Computed values

[DFT-r2SCAN] Br3CsV [P63/mmc], neutral Vac_Cs, supercell of 30 atoms (remark: not the ground state): mean outward shift of the defect site's first shell of neighbours = 0.029 Å, largest shift of a host atom = 0.057 Å
[optB88-vdW] Ba2IrO4(001) surface [I4/mmm], t_film = 13.1 Å: density of states within about 0.2 eV of the Fermi level = 0.473 states/eV per atom
[DFT-r2SCAN] LaRhGe3 [I4mm], (100) surface, 6.6 Å film: surface energy = 1.03 J/m²
[DFT-PBE] monoclinic HNaO(010) surface, t_film = 10.1 Å: ionization potential = 4.01 eV